Pd3Se8 in R-3, #148; r2SCAN+rVV10; shear modulus 15 GPa; tensile modulus 41 GPa
TiMo2AlC2 in P63/mmc, #194; r2SCAN meta-GGA; theoretical density 6.67 g/cm3; E_hull (compound itself excluded from the hull) 5 meV atom⁻¹; cohesive energy 6.31 eV atom⁻¹; D(EF) 0.48 per eV per atom
Nd3SbO7 in Cmcm, #63; r2SCAN meta-GGA; formation energy per atom -3.1 eV atom⁻¹
ZrAl2 in Fd-3m, (311) surface; r2SCAN meta-GGA; workfunction 4.1 eV